InAu<sub>2</sub>Sb (R-3m), +1.6% [1-100] uniaxial strain by r2SCAN (remark: without LO-TO splitting) -> top optical phonon 119 cm⁻¹
MgCdSTe (P3m1), +0.5% [0001] uniaxial strain by HSEsol -> calculated band gap 1.45 eV
KClF<sub>6</sub> (R-3) by r2SCAN (remark: without LO-TO splitting) -> top optical phonon 572 cm⁻¹
In<sub>2</sub>Al<sub>2</sub>PAs<sub>3</sub> (R3m), sheared by +1.12% between the [1-100] and [11-20] axes by GFN1-xTB (tight binding) (remark: without LO-TO splitting) -> top optical phonon 364 cm⁻¹
ScInAl<sub>2</sub>N<sub>4</sub> (C2/m) by AM05 -> calculated band gap 1.90 eV
Ba<sub>2</sub>GaAl (R3m) by PET-OMAD-S (machine-learned potential) -> bulk modulus 22 GPa
ScZn<sub>2</sub> (Cmmm) by PBEsol -> calculated band gap 0.00 eV
MgCd<sub>4</sub>ZnSe<sub>6</sub> (P3m1) by PBEsol -> energy of formation -0.68 eV per atom
NaLa<sub>2</sub>RuO<sub>6</sub> (C2/m) by SevenNet-l3i5 (machine-learned potential) (remark: not the ground state) -> energy of formation -2.35 eV per atom
Ta6CN2 (P-31m) by PBEsol -> lowest optical phonon at the zone centre (negative if imaginary) 122.8 cm⁻¹, resistivity from phonons at 300 K (in the basal plane) 31.06 μΩ cm, resistivity from phonons at 300 K (along c) 18.44 μΩ cm, electron-phonon coupling constant λ 0.339, electrons' mean free path at 300 K 7.009 nm
Na<sub>2</sub>YBiTe<sub>3</sub>Se (Pm), (010) biaxial strain, ε = +2% by PBEsol -> volume 30.9 Å³ per atom
As<sub>2</sub>SSe<sub>2</sub> (R-3m) by r2SCAN -> mean electron mass 0.15 electron masses
GePbSi<sub>2</sub>C<sub>3</sub>Sn (Cm) by PBEsol -> volume 15.7 Å³ per atom
BeCdSe<sub>2</sub> (Pmn2<sub>1</sub>) by r2SCAN -> energy of formation -0.79 eV per atom
Ta<sub>4</sub>CoCuAl<sub>4</sub> (Amm2) by HSE06 -> energy of formation -0.30 eV per atom
WPt<sub>2</sub>Cu (Pmmm) by r2SCAN -> volume 14.4 Å³ per atom
half-Heusler MgNiSb (F-43m) by PBEsol -> resistivity at 300 K 8.0 μΩ cm
Cs2NaIrCl6 (Fm-3m) by r2SCAN -> lattice constant a 10.31 Å, density 4.200 g/cm³, mean distance to the nearest neighbour 2.668 Å, shortest distance from Cs to its first shell of neighbours 3.652 Å, longest distance from Cs to its first shell of neighbours 3.652 Å
KTlH2F4 (I422) by PET-MAD-S 1.6 (machine-learned potential) -> bulk modulus 32 GPa
AgCo<sub>4</sub>Sn (F-43m) by HSE06 (remark: doubtful) -> energy of formation -0.04 eV per atom
Y<sub>2</sub>SiSe (P4/mmm) by r2SCAN -> lattice constant a 4.113 Å, lattice constant c 5.792 Å, density 4.828 g/cm³, mean distance to the nearest neighbour 2.896 Å
Sc<sub>4</sub>S<sub>3</sub>O<sub>4</sub> (Amm2) by HSE06 (remark: doubtful: it includes the strain energy of another functional's geometry) -> energy of formation -2.91 eV per atom
CsZnCuSe<sub>2</sub> (Cmme) by DD-RSH-CAM -> calculated smallest direct gap 4.165 eV
Ti<sub>3</sub>S<sub>2</sub>Se<sub>4</sub> (P3m1), (0001) biaxial strain, ε = +0.5% by r2SCAN -> density of states within about 0.2 eV of the Fermi level 0.192 states/eV per atom